Compound & Space group & Functional & Remark & ΔE_f [eV/atom] \\
\hline
Ca1 La1 O6 Ta1 Zn1 & No. 8 & DFT-PBEsol & - & -2.88 \\
Mg2SnSiN4 & I-42m & PET-OMAD-S (machine-learned potential) & - & -0.82 \\
Li1 Na1 Nb2 S4 & No. 164 & DFT-HSE06 & - & -1.44 \\
In1 Mg2 & No. 71 & RPA@r2SCAN & doubtful: it includes the strain energy of another functional's geometry & -0.08 \\
N3 Sc2 Zr1 & No. 139 & SevenNet-l3i5 (machine-learned potential) & - & -1.91 \\
Ca1 Se3 Sn2 & No. 164 & DFT-HSE06 & doubtful: it includes the strain energy of another functional's geometry & -0.96 \\
Al1 Ga4 In1 Sb6 & No. 156 & SOGGA & - & -0.05 \\
Ca1 La2 Ru1 Y1 & No. 123 & MACE-MPA-0 (machine-learned potential) & - & -0.17 \\